Calculated properties

CsLaTe2 (space group R-3m, #166), bismuth-for-tellurium substitution, 1 in every 14 substituted by DFT-LDA => total spin moment per cell 1 Bohr magnetons, maximum local spin moment 0.636 Bohr magnetons
Zr3Ti2Pt (space group Cmmm) by GGA-PBEsol => V/N 18.8 Å³/atom
SnMoTe4 (space group P-6m2, #187), neutral tin self-interstitial, 24-atom supercell, referenced to the pure elements by r2SCAN+rVV10 (remark: doubtful) => ΔEf 0.10 eV
Fe5Co6Al (space group Immm), (001) surface, 6.0 Å film by PET-OMat-S (machine-learned potential) => γ_surf 2.47 J/m²
RbAgHgTe2 (space group C2/m), (100) surface, 20.6 Å film by mBEEF => ionization potential (IP) 4.15 eV
ScIn2CrO6 (space group R3, #146) by r2SCAN meta-GGA => calculated largest eigenvalue gap in the neighborhood of the Fermi level 1.907 eV, calculated electronic gap between occupied and empty levels 1.907 eV
stannite CZTSe, calcium-for-tin substitution, 1 in every 4 substituted by r2SCAN meta-GGA => substitutional energy -1.80 eV
Cu2CdGeTe4 (space group I-42m) by MS0 => calculated largest eigenvalue gap in the neighborhood of the Fermi level 0.328 eV, calculated electronic gap between occupied and empty levels 0.000 eV
Co4GaSe8 (space group I-4m2), Te substituting for Se (4-fold site), 1 in 16 by r2SCAN meta-GGA => average DOS within approximately ±0.4 eV of the Fermi level 0.502 states/eV per atom
cubic perovskite strontium ferrate(IV), neutral vacant iron site, periodic cell with 35 atoms by r2SCAN meta-GGA => average DOS within approximately ±0.4 eV of the Fermi level 0.199 states/eV per atom, near-EF spin polarization -15.33 %, total spin moment per cell 20.47 Bohr magnetons, maximum local spin moment 2.697 Bohr magnetons
BeHg6Te7 (space group R3, #146), cadmium-for-mercury substitution (site 1 of 2), 1 in every 12 substituted by r2SCAN+D3(BJ)-ATM => substitutional energy -0.70 eV
(1 1 0)-oriented Ca2Sn2AsP surface (space group P4mm, #99), thickness t = 8.9 Å by HSE06 hybrid DFT (remark: doubtful: the k-mesh, or the interpolation on it, may be too coarse) => workfunction 3.68 eV